DFT results

Ru4La7C9 in C2/m, #12 by r²SCAN => formation enthalpy -0.4 eV per atom
PuPaLi2Se4 in P2/m, #10 by r²SCAN => formation enthalpy -1.6 eV per atom
Nd3VO4Se3 in Pm by r²SCAN => formation enthalpy -2.6 eV per atom
Sc4GeBiSe2 in P2/m, #10 by r²SCAN => formation enthalpy -1.4 eV per atom
NbMnMg2N4 in P2/m, #10 by r²SCAN => formation enthalpy -1.0 eV per atom
Fe3Ge in Pm-3n, #223 by r²SCAN => formation enthalpy -0.1 eV per atom
Bi3In13 in Amm2, #38 by r²SCAN => formation enthalpy 0.0 eV per atom
Sc2CeCs2S6 in C2/m, #12 by r²SCAN+rVV10 => formation enthalpy -2.0 eV per atom
Ag8SiSe6 argyrodite in Pmn21, #31 by r²SCAN => formation enthalpy -0.2 eV per atom
Sc2ZrRu3 in P-3m1 by r²SCAN => formation enthalpy -0.7 eV per atom
Sc2Fe3Ru in P63/mmc by r²SCAN => formation enthalpy -0.3 eV per atom
Rh4Cu3SrO12 in Im-3, #204 by r²SCAN+U => formation enthalpy -1.2 eV per atom
Cr3Mn2NaS8 in R3m, #160 by r²SCAN => formation enthalpy -1.0 eV per atom
Na3BiO(OH)4·2H2O in P-1, #2 by r²SCAN+rVV10 => formation enthalpy -1.3 eV per atom
GaNa3As2 in Ibam, #72 by r²SCAN+rVV10 => formation enthalpy -0.6 eV per atom
MnMoP in P-62m, #189 by r²SCAN => formation enthalpy -0.5 eV per atom